Calculated properties

Formula	Space group	Method	Result
tetragonal AgCu2TaS4	I-42m	r²SCAN	Ag 4d orbital occupancy per atom 9.8; VBM-referenced center of mass of the occupied Ag 4d partial DOS -3.61 eV; Cu 3d orbital occupancy per atom 9.7; VBM-referenced center of mass of the occupied Cu 3d partial DOS -1.78 eV; Ta 5d orbital occupancy per atom 3.6; S 3p orbital occupancy per atom 4.8
monoclinic CaNiGe2O6	C2/c	r2SCAN+U	O 2p orbital occupancy per atom 5.1; VBM-referenced center of mass of the occupied O 2p partial DOS -2.92 eV